First-principles data

[PBEsol] ZnCu2Cd3O6 (space group C2, monoclinic): cell volume per atom = 16.6 Å^3/atom
[LDA] Ga3Mg (space group P4/mmm, tetragonal): computed band gap Eg = 0.00 eV
[r2SCAN] Rb3Cs5Te4 (space group Pm, monoclinic): mass density = 3.890 g cm⁻³, mean nearest-neighbor separation = 3.732 Å, a-axis lattice constant = 9.326 Å, lattice parameter b = 5.784 Å, c-axis lattice parameter = 11.33 Å, β (conventional cell) = 90.03 deg
[r2SCAN0] Al2SSe2 (space group I4_1md, tetragonal): computed Eg (direct) = 4.528 eV
[PBEsol] InCu4Pd (space group Cmmm, orthorhombic): cell volume per atom = 13.4 Å^3/atom
[r2SCAN] CuNiBa2As2 (space group P-6m2, hexagonal): formation energy from the elements = -0.86 eV/atom
[r2SCAN] Ta2Si (space group I4/mcm), +3% biaxial strain in the (001) plane: N(E) within ~0.2 eV of EF = 0.479 states/eV per atom, strain energy = 36.83 meV atom⁻¹, average in-plane normal stress (+ tensile, − compressive) = 11.78 GPa
[LDA] AlInPAs (space group P3m1, trigonal), under uniaxial strain of -4.5% in the [1-100] direction, other dimensions fixed: computed band gap Eg = 0.94 eV
[r2SCAN] LuGaO3 (space group R32): computed band gap Eg = 3.68 eV
[revTPSS] Pb2RuBaO6 (space group R-3, rhombohedral), using the CaRuPb2O6 cell parameters: N(E) within ~0.2 eV of EF = 0.315 states/eV per atom, spin polarisation near the Fermi level = 2.81 %, maximum local spin moment = 0.992 μB
[r2SCAN+D3(BJ)-ATM] Al2ZnO4 spinel, (110) in-plane biaxial strain of -3%, no out-of-plane cell relaxation: frequency of the lowest Γ-point optical mode (negative values denote imaginary frequencies) = 202.2 cm⁻¹, orientationally averaged electronic relative permittivity εr,∞ = 3.170, directionally averaged long-wavelength refractive index = 1.781 [measured: unstrained Al2ZnO4 (Fd-3m): refractive index = 1.78 (single crystal, at 589 nm, 298 K)]
[MACE-MPA-0 (machine-learned potential)] In8Au2PdNi (space group I4/mmm, tetragonal): cell volume per atom = 23.0 Å^3/atom